amorphous InGaZnO4, Ga atom (bonded to 5 O; 3.82 Å from the defect) at an O vacancy (charge +2; the missing O was bonded to 2 In, 1 Ga and 1 Zn; nearest metals Ga at 2.2 Å, Zn at 2.4 Å, In at 2.4 Å, In at 3.0 Å and Zn at 3.4 Å) by r²SCAN (remark: such values missed their lab check; a learned potential made the glass) → ⁷¹Ga quadrupole coupling C_Q (eQV_zz/h) 15.7 MHz, quadrupolar asymmetry parameter ηQ 0.80